Calculated properties

DFT (PBE) run on In2AsSb (P3m1), +2% biaxial strain in the (0001) plane finished: strain along the (0001) plane normal = -0.978 %
DFT (PBEsol) run on MgGeNSb (P3m1) finished: mean density of states in a window of roughly ±0.2 eV centred on E_F = 0.098 states/eV per atom, polycrystalline shear modulus in the Voigt-Reuss-Hill approximation = 20.73 GPa, VRH Young's modulus = 55.27 GPa, second-order elastic constant C11 = 109.8 GPa, second-order elastic constant C12 = 36.72 GPa, second-order elastic constant C13 = 26.88 GPa
DFT (PBE) run on tetragonal Br₆K₂Sn, -1.2% biaxial strain in the (001) plane finished: theoretical min. direct gap = 1.598 eV
LDA (VWN) run on HfN₃VZr (Imm2, orthorhombic), +2% biaxial strain in the (001) plane finished: mean density of states in a window of roughly ±0.2 eV centred on E_F = 0.554 states/eV per atom, spin polarisation in the vicinity of the Fermi level = 20.68 %, largest on-site spin moment = 0.862 μ_B